Simulation summary

At the DD-PBE0 on HSE06 geometries level, Se$_\text{N}$ in beta-silicon nitride (charge -2, spin 1/2, on the N site with 3 Si at a mean 1.74 Å, about C1 symmetry, nucleus: Si with 3 N at 1.78 to 1.81 Å and 1 Se at 2.33 Å, with the most spin) (remark: this charge is never the stable one) shows an integrated spin magnetization in the atom's Voronoi volume of 0.348 electrons.

At the PBEsol on r2SCAN geometries level, dissolved Bi in TaSi2 (P6222) (rich limits set by the pure elements or spontaneous vacancies, ignoring other compounds) (remark: the same calculation in r2SCAN missed its lab check) shows an activation energy for Si-vacancy-mediated diffusion at equilibrium under Ta-rich conditions, referenced to the most stable site of 1.97 eV and an activation energy for Si-vacancy-mediated diffusion at equilibrium under Si-rich conditions, referenced to the most stable site of 2.84 eV.

At the r2SCAN+rVV10 level, vanadium (V, which isn't a vacancy) on Mg's site in Mg3CdTe4 (P-43m) (an ordered alloy) shows a d$_{min}$(V–Te), q = +1 of 2.68 angstrom, a displacement of V from the lattice site in charge state +1 of 0.01 angstrom, a d$_{min}$(V–Te), q = 0 of 2.75 angstrom and a displacement of V from the lattice site in charge state 0 of 0.17 angstrom.

At the DD-PBE0 on HSE06 geometries level, the Mg$_\text{Hf}$–Ta$_\text{Hf}$ center in monoclinic hafnium oxide (charge -2, spin 1/2, about C1 symmetry, nucleus: Hf with 7 O at 2.06 to 2.24 Å, 3.44 Å from the atom with the most spin) shows an integrated spin magnetization in the atom's Voronoi volume of 0.011 electrons.

At the RPBE on rescaled r2SCAN geometries level, S$_\text{i}$ in ruthenium dioxide (P4$_2$/mnm) (under 1 bar each of H2S and H2, if no compound forms) (remark: not checked against measurements; run without spin, though r2SCAN would give the crystal moments) shows a log10 of the sulfur solubility (atoms per host atom) at 100 °C of -56.7, a log10 of the sulfur solubility (atoms per host atom) at 400 °C of -32.9 and a log10 of the sulfur solubility (atoms per host atom) at 800 °C of -21.8.

According to r2SCAN+rVV10//rev-vdW-DF2, the reaction Zr(CH3CH(CH2)CH3)Br3* + H* → ZrBr3* + CH3CH(CH3)CH3* on Al-terminated D023-ZrAl3(110) (remark: the same calculation in rev-vdW-DF2 missed its lab check) has an activation energy relative to the separately adsorbed reactants of 0.79 eV.

According to r²SCAN, an O atom (bonded to 2 In and 2 Ga; 2.82 Å from the defect) at an O vacancy (charge 0; the missing O was bonded to 1 In and 3 Ga; nearest metals Ga at 1.4 Å, In at 2.0 Å, Ga at 2.3 Å, Ga at 2.6 Å and Ga at 3.5 Å) in amorphous mixed oxide of indium, gallium and zinc in the atomic proportions 1:2:1 (remark: such values missed their lab check; a learned potential made the glass) has a ¹⁷O quadrupolar coupling constant C_Q of -3.31 MHz and an electric field gradient asymmetry parameter of 0.88.

At the harmonic transition-state theory on r2SCAN+rVV10//rev-vdW-DF2 level, Si$_3$H$_8$* → SiH$_3$SiH$_2$SiH$_2$* + H* on Si-terminated PtSi(011) (b < a < c) with 15.8 Si nm⁻² preadsorbed (1.58 nm² cell) (remark: the same calculation in rev-vdW-DF2 missed its lab check on clean surfaces' barriers; the surface itself rearranges; the layer rearranges into a lower form than its reference; an adsorbed state may be short-lived; the search may have missed a lower arrangement of the layer) shows a log10 of the reverse reaction rate per site in s⁻¹ at unit coverages and 300 °C of -5.3.

At the RPBE//rev-vdW-DF2 level, the reaction Rh(C2H4)(acac)* → Rh(C2H4)* + acac* on Rh(100) (acac: acetylacetonate) (remark: this method puts whole depositions too far uphill) shows a reaction energy at infinite separation of the adsorbed species of -0.02 eV.

At the HISS level, the Si$_\text{Al}$–V$_\text{Al}$ center in wurtzite aluminum nitride (net spin 2 μB at charge +2 and 3 μB at charge +1, in a metastable form at charge +2) (remark: may be a broken-symmetry spin state; the spin is unsure; the pair isn't bound at some charges) shows a configuration-coordinate difference ΔQ between the q = +2 and q = +1 equilibrium geometries of 1.28 amu^½ Å and a largest atom displacement on changing charge state, +2/+1 of 0.14 angstrom.

At the HSE06 level, the Hf$_\text{Al}$–V$_\text{Al}$ center in alpha-alumina (R$\bar{3}$c) (charge -3, spin 1/2, about C1 symmetry, nucleus: Al with 6 O at 1.86 to 1.95 Å, part of the defect, 3.58 Å from the atom with the most spin) shows an integrated spin magnetization in the atom's Voronoi volume of 0.001 electrons and a N$_s$↑ − N$_s$↓ in the atom's PAW sphere of 0.001 electrons.

According to r2SCAN + a Boltzmann size-effect model, D1a WNi$_4$ ((100) top surface, current along [001], single crystal with fully diffuse surfaces) (remark: not checked against measurements; its bulk resistivity comes from a calculation that missed its lab check) has an electrical resistivity at T = 295 K for a square cross-section interconnect line with 5 nm width of 33.4 uOhm cm, an electrical resistivity at T = 295 K for a square cross-section interconnect line with 10 nm width of 25.5 uOhm cm and an electrical resistivity at T = 295 K for a square cross-section interconnect line with 20 nm width of 21.7 uOhm cm.

At the optB88-vdW//rev-vdW-DF2 level, the bond-breaking step AlH(CH$_3$)* → AlH* + CH$_3$* on η2-CuAl(001) (b < c < a) terminated in Al/Cu (remark: the same calculation in rev-vdW-DF2 missed its lab check; the barrier may be too low, as DFT didn't follow the whole path) shows an activation energy (E$_a$) relative to the adsorbed reactant state of 0.74 eV.

At the r²SCAN level, interfacial Si in the Ir(111)/N-TaN(0001) coincidence interface (N-terminated TaN, WC structure type) (substituting for Ir 0.9 Å from the interface plane, one solute atom per 1.02 nm², matched at 16:13 surface cells, rotated by 13.9°, TaN strained by 2.7% and 2.7%) (remark: not checked against measurements; an idealized interface, with no sites tried inside the TaN) shows a dopant or impurity segregation energy, bulk Ir substitutional site as zero (negative if trapped) of -1.48 eV.

At the r²SCAN level, an In atom (with a share of the trapped electrons; neighbours O at 2.05, 2.18, 2.19, 2.24 and 2.26 Å; nearest metal Ga at 2.80 Å; 2.08 Å from the defect) at an O vacancy (charge 0; the missing O was bonded to 3 In and 1 Ga; nearest metals Ga at 1.6 Å, In at 2.1 Å, In at 2.6 Å, In at 2.6 Å and Ga at 3.6 Å) in amorphous In-Ga oxide (In:Ga = 1:1) (remark: such values missed their lab check, which had only other elements; a learned potential made the glass) shows a C_Q(¹¹⁵In) of 114 MHz and an electric field gradient asymmetry parameter of 0.46.

According to HSE06, the O$_\text{N}$–S$_\text{N}$ center in c-boron nitride (charge +1, spin 1/2, about Cs symmetry) (remark: this charge is never the stable one) has a total spin population on the B atoms of 0.74 electrons, a total spin population on the N atoms of 0.12 electrons, a total spin population on the O atoms of 0.08 electrons and a total spin population on the S atoms of 0.06 electrons.

According to HSE06, the Mg$_\text{Si}$–O$_\text{i}$ center in 4H-silicon carbide (4H polytype, charge -1, spin 1/2, on the quasi-cubic site of Si, about Cs symmetry, nucleus: C with 4 Si at 1.86 to 1.90 Å, 2.83 Å from the atom with the most spin, mean of 2 alike) has a smallest-magnitude principal component of the carbon-13 HFC tensor of 16.7 MHz, an intermediate-magnitude principal value of the ¹³C hyperfine tensor of 17.0 MHz, an A(¹³C) principal value (largest in magnitude) of 28.7 MHz and a core-polarization contribution to the ¹³C isotropic hyperfine coupling constant of -3.65 MHz.

At the PBEsol level, Nb2/Pt(111) (lowest form found, unreacted with the surface) (remark: the same calculation in r2SCAN+rVV10 missed its lab check; the program warned about an electronic state) shows an E$_{bind}$ per atom, free-atom reference (positive = stable) of 7.23 eV.

According to RPBE, O at the Σ13 (510)[001] symmetric tilt grain boundary in bcc W (one solute atom per 0.77 nm²) (remark: only its sign in r2SCAN was checked against measurements; the fracture surfaces are metastable) has a Rice-Wang change in cleavage work per impurity atom (negative when embrittling), impurity at its minimum-energy site on either cleaved surface of -2.19 eV.

At the PBEsol on HSE06 geometries level, the F$_\text{O}$–Sc$_\text{Mg}$ center in magnesium oxide (Fm$\bar{3}$m) (charge +1, spin 1/2, about C2v symmetry, nucleus: Sc with 5 O at 2.12 to 2.20 Å and 1 F at 2.26 Å, part of the defect and with the most spin) shows an integrated spin magnetization in the atom's Voronoi volume of 0.503 electrons.

According to HSE06-D3(BJ)//r2SCAN+rVV10, the reaction PCl3(g) → PCl2* + Cl* (dissociative adsorption) at two bonded surface atoms (bare Ge and bare Ge) on otherwise H-saturated Ge(110) (1.36 nm² cell) (remark: not checked against measurements) has an adsorption energy before reaction, E(adsorbed) − E(separated) of -0.75 eV and an E(product) − E(separated reactants) of -2.50 eV.

At the r²SCAN level, InGaZnO4 (R3m) with La on 11.1% of the Zn sites (1.4×10²¹ cm⁻³) (crystal with Ga and Zn in separate layers, periodic array of neutral dopants, at the undoped r2SCAN lattice, no spin-orbit coupling) (remark: not checked against measurements) shows a VBM shift upon doping, with host-core alignment of -0.183 eV, an unfolded spectral weight of the valence band maximum of 78 %, a projection of the VBM state onto La of 0.4 %, a CBM energy of the doped crystal relative to the pristine CBM, after alignment at the host cores of 0.036 eV, a conduction-band-edge spectral weight after doping of 94 % and a projection of the CBM state onto La of 0.8 %.

According to ωB97M-V/SMD//B3LYP-D4, the Ge(SiH$_3$)F$_2$-SiH$_3$ + HO$_2$⁻ reaction in aqueous solution (Ge–Si bond oxidation, SiGe cluster model) (3 further explicit waters, etchant at 1 mol/L, multistep oxidation) (remark: this method missed its lab check) has an electronic energy of INT1 (adduct) relative to the isolated reactants of -56.0 kJ mol⁻¹, an electronic energy of the second transition state relative to the separated reactants (Si-O forms and Ge-O breaks) of -50.6 kJ/mol, an electronic energy of the second intermediate relative to the separated reactants (with the bond whole) of -65.2 kJ/mol, an electronic energy of the third intermediate relative to the separated reactants (with the bond broken and nothing in its place) of -118.7 kJ/mol and an electronic energy of the fourth transition state relative to the separated reactants (Ge-O forms and O-O breaks) of -62.7 kJ/mol.

According to r2SCAN on r2SCAN+rVV10 geometries, a vacuum-separated Hf$_{0.5}$Zr$_{0.5}$O$_2$ (111) slab containing 6 cation layers and constructed from the monoclinic structure (space group P21/c) (Hf and Zr in alternate planes, bare, doped with 1 Ge for Hf per 49 Å² cell, dopants in the second cation layer) (remark: not checked against measurements) has an E$_{sol}$ (from rutile GeO$_2$, releasing m-HfO$_2$) of 0.689 eV per Ge and a change in vacuum-level offset upon doping (face nearer the dopants minus far face) of 0.14 eV.